When Zr2Ti2Hf3Si5 (C2, #5) (at p = 4.5 GPa) is calculated with DFT (r2SCAN), the longest Si–X distance (X = first-shell neighbor) is 3.587 Å and the dilatation ΔV/V is -3.294 %.